Calculations on a neutral H interstitial defect in TiPd4Au3 (I4/mmm, No. 139) (32 atoms per supercell, pure elements as reference) with optPBE-vdW (remark: doubtful: it includes the strain energy of another functional's geometry) yield an E_f of 0.64 eV.

With HSE06, we obtain for a neutral vacancy on the Ag sublattice (site 1 of 3) in Ag3In (C2/m, No. 12) (In-rich environment, 32 atoms per supercell) (remark: doubtful: it includes the strain energy of another functional's geometry) an E_f of 0.60 eV.

Calculations on a neutral Li-on-Sc antisite defect in LiScNiSi (F-43m, No. 216) (32 atoms per supercell, pure elements as reference) with r2SCAN (remark: doubtful) yield an E_f of 1.62 eV.

Calculations on a neutral vacancy on the Pd sublattice (next to 4 Cu, 6 Pd and 4 Zn) in Pd3CuZn2 (P4/mmm, No. 123) (24 atoms per supercell, pure elements as reference) with r2SCAN-L (remark: doubtful: it includes the strain energy of another functional's geometry) yield an E_f of 1.29 eV.

Calculations on a neutral Al vacancy in ScAlGe (P4/nmm) (24-atom cell, from the pure elements) with HSE06 (remark: doubtful: it includes the strain energy of another functional's geometry) yield an E_f of 0.36 eV.

Calculations on a neutral vacancy on the Na sublattice in NaAlSi (P4/nmm, No. 129) (24 atoms per supercell, pure elements as reference) with r2SCAN (remark: doubtful) yield an E_f of 1.16 eV.

With r2SCAN, we obtain for a neutral vacancy on the Sr sublattice (next to 4 As, 2 P and 8 Pd) in Sr2Pd3AsP2 (Immm, No. 71) (32 atoms per supercell, pure elements as reference) an E_f of 4.11 eV.

Calculations on a neutral Te self-interstitial in CaLa4Te5 (I4/m, No. 87) (30 atoms per supercell, pure elements as reference) with HSE06 (remark: doubtful: it includes the strain energy of another functional's geometry) yield an E_f of 1.41 eV.

Calculations on a neutral vacancy on the Ta sublattice in TaPd5Zn4 (P4/mmm, No. 123) (40 atoms per supercell, pure elements as reference) with PBEsol yield an E_f of 2.13 eV.

Calculations on a neutral O self-interstitial in Sr2FeAs2O6 (C2/m, No. 12) (33 atoms per supercell, pure elements as reference) with PBEsol yield an E_f of -1.68 eV.

With GAM, we obtain for a neutral Ge-on-Zn antisite defect (5-fold site) in Sr2Zn3SnGe4 (P-4m2, No. 115) (30 atoms per supercell, pure elements as reference) (remark: doubtful: it includes the strain energy of another functional's geometry) an E_f of 0.64 eV.

With r2SCAN+rVV10, we obtain for a neutral Co-on-Mo antisite (site 2 of 2) in Mo2Rh3Co3 (P-6m2) (24-atom cell, from the pure elements) an E_f of 0.38 eV.

With PBEsol, we obtain for a neutral La self-interstitial in La3W2N6 (I4/mmm, No. 139) (33 atoms per supercell, pure elements as reference) an E_f of 3.83 eV.

Calculations on a neutral Sb-on-Se antisite defect in CuSbSe (Pnma, No. 62) (24 atoms per supercell, pure elements as reference) with PBEsol yield an E_f of 0.88 eV.

Calculations on a neutral Pd self-interstitial in NiAs-type palladium monotelluride (Te-rich environment, 32 atoms per supercell) with SCAN (remark: doubtful: it includes the strain energy of another functional's geometry) yield an E_f of 1.26 eV.

Calculations on a neutral Ag vacancy (next to 4 Ag and 8 Pt) in Pt5Ag3 (Cmmm) (32-atom cell, Pt-rich) with BEEF-vdW (remark: doubtful: it includes the strain energy of another functional's geometry) yield an E_f of 0.67 eV.